Simulation summary

NiV3O8 (nickel vanadium oxide) (No. 5)
functional: r²SCAN+U
elastic constant (C46): -0.1 GPa

La-Pd-Zn-Ga compound LaPdZn2Ga (No. 44)
functional: r2SCAN
field gradient Vzz (La): -1.97 ×10²¹ V/m²
field gradient's asymmetry (La): 0.98
quadrupole coupling size (La): 9.80 MHz
highest NQR line (La): 1.88 MHz
field gradient Vzz (Pd): 10.9 ×10²¹ V/m²
field gradient's asymmetry (Pd): 0.38

BaAg2Si2 (barium silver silicide) (No. 129)
functional: r2SCAN
electrons per atom (filled shells, Ba 5p): 6.0
band centre from the Fermi level (filled shells, Ba 5p): -13.17 eV
electrons per atom (filled shells, Ag 4d): 9.7
band centre from the Fermi level (filled shells, Ag 4d): -5.24 eV
electrons per atom (filled shells, Si 3p): 3.3
band centre from the Fermi level (filled shells, Si 3p): -2.44 eV

Ba3Rh(CN)3 (No. 176)
functional: r²SCAN shifted to the HSE06 gap
calculated onset above band gap: 0.90 eV
onset of direct absorption at 10 per μm: 2.07 eV
direct absorption at 589 nm: 14 per μm
efficiency of an ideal solar cell 0.5 μm thick by direct absorption: 11.1 %

Na3Tl3MgCl8 (R-3m)
functional: r²SCAN+rVV10
field gradient Vzz (Na): 0.37 ×10²¹ V/m²
field gradient's asymmetry (Na): 0.19
quadrupole coupling size (Na): 0.938 MHz
highest NQR line (Na): 0.472 MHz
field gradient Vzz (Tl): -9.62 ×10²¹ V/m²
field gradient's asymmetry (Tl): 0.40

Rb2YGaCl6 (rubidium yttrium gallium chloride) (No. 148)
functional: r²SCAN+rVV10
formation energy: -2.18 eV per atom

RbFe(HPO3)2 (No. 186)
functional: r²SCAN+U shifted to the HSE06 gap
refractive index at long wavelengths: 1.68
electronic permittivity: 2.81
refractive index at 589 nm: 1.71
birefringence at long wavelengths: 0.063
birefringence at 589 nm: 0.073
Abbe number: 27

C10H10N2O6 (P21/c)
functional: r²SCAN+rVV10 shifted to the HSE06 gap
calculated onset above band gap: 0.18 eV
onset of direct absorption at 10 per μm: 3.62 eV
direct absorption at 589 nm: 0.00 per μm
efficiency of an ideal solar cell 0.5 μm thick by direct absorption: 8.2 %